Computed values

| compound | symmetry | system | theory | remark | result |
|---|---|---|---|---|---|
| Pt2GeSi | P4/mmm | on the lattice of Ru2GeSi | LDA | - | calculated bandgap 0.0 eV |
| NbZr$_{2}$TaN$_{4}$ | P$\bar{6}$m2 | - | GGA-PBE | doubtful: it includes the strain energy of another functional's geometry | ΔH$_{f}$ -1.6 eV atom⁻¹ |